- Hf2TeS6 [C2/m], Nb on Hf's site: r²SCAN+rVV10 with HSE06 band edges (remark: further charges may be stable) luminescence band width at room temperature for capture of a hole by the defect with charge 0 0.33 eV
- (0001)-oriented CHf2N4 surface [P-3m1], N-terminated, with Hf beneath: DFT-r2SCAN out-of-plane displacement of outer nitrogen atoms (positive away from the slab centre) 0.10 angstrom